Computed values

Within r2SCAN+rVV10 on r2SCAN geometries, one impact of a neutral 15 eV Ar atom on bare (100) face of Si with tilted dimers in p(2×2) periodicity (at normal incidence, aiming point 0.1 Å from the highest Si atom, line of incidence 0.10 Å from surface Si and 1.82 Å from Si at a depth of 1.4 Å, substrate at 0 K) (remark: not checked against measurements; one trajectory, not a mean; too near zero to tell its sign) is found to have an E_final − E_initial (relaxed slab + outgoing species at rest vs. untouched slab + free projectile) of 0.41 eV.